Computed values

Calculations on tetragonal InTi2 (I4/mmm, No. 139) with r²SCAN yield a site magnetic moment (max.) of 0.66 μB, a saturation magnetization of 0.00 T, a modulus of the electron spin polarization P(EF) of 0.00 % and a ferromagnetic stabilization energy relative to the lowest competing magnetic order of -24 meV per magnetic atom.
With r2SCAN+rVV10, we obtain for PbSb2Te4 (R-3m) a r2SCAN phonon thermal conductivity in the a direction at 300 K from Boltzmann transport theory of 1.32 W m⁻¹ K⁻¹, a b-axis lattice thermal conductivity at 300 K from the Boltzmann transport equation with r2SCAN of 1.32 W m⁻¹ K⁻¹, a κL along c at 300 K (r2SCAN-BTE) of 0.56 W m⁻¹ K⁻¹, a phonon MFP at 50% of cumulative κL at 300 K from the Boltzmann transport equation with r2SCAN of 8.8 nm, a lattice contribution to the thermal conductivity at 300 K (directional average, single isotope per element, r2SCAN + BTE) of 1.07 W m⁻¹ K⁻¹ and a four-phonon scattering fraction for heat-carrying modes at 300 K from the Boltzmann transport equation with r2SCAN of 10.8 %.
With r2SCAN, intrinsic part, bands filled at 300 K, we obtain for mitrofanovite Pt3Te4 a SHC for spin along the spin-current direction (r2SCAN) of 128 ħ/e S/cm and a σSH (r2SCAN) of 106 ħ/e S/cm.
Calculations on Ca3SnSe4 (P4/mmm) with strained cells' levels (r2SCAN, without spin-orbit coupling) yield a deformation potential constant for holes of 2.7 eV.
Calculations on monoclinic Ba2Mg2Sb3 (C2/m, No. 12) with r2SCAN+rVV10 yield a density ρ of 4.80 g/cm3, an energy relative to competing phases of 1 meV atom⁻¹ and a crystal binding energy relative to isolated atoms of 3.37 eV per atom.
With r²SCAN, we obtain for tetragonal Hg2MgSe4Zn (I-4, No. 82) (temperature: 300) a κL along c at 300 K (r2SCAN-BTE) of 0.80 W m⁻¹ K⁻¹.
Calculations on tetragonal Bi3Sc4Se (P4/mmm, No. 123) (spin-orbit: if heavy) with Ziman's formula (on r2SCAN's electron-phonon coupling, with PBEsol's spin-orbit correction) yield a r2SCAN phonon-limited temperature coefficient of resistivity α at 300 K with any correction for spin-orbit coupling of 0.347 % per K.
With rev-vdW-DF2, we obtain for rhombohedral La4N2O (R-3m, No. 166) a ΔEf of -1.74 eV per atom.
With r2SCAN+rVV10, we obtain for alpha-CuGaO2 a ΔEf of -1.55 eV per atom.
Calculations on tetragonal Ag2CdGa2S8Zn3 (P-4, No. 81) with r2SCAN+rVV10 yield a ΔEf of -0.77 eV per atom.
With r²SCAN, we obtain for tetragonal H4NdZr (I4_1/amd, No. 141) a ΔEf of -0.64 eV per atom.
As measured, AsCoS (P213) has a density of 6330 kg/m³ (cobaltite). With r²SCAN, we obtain for cubic AsCoS (P2_13, No. 198) a density ρ of 6.41 g/cm3, an energy relative to competing phases of 12 meV atom⁻¹ and a crystal binding energy relative to isolated atoms of 3.97 eV per atom.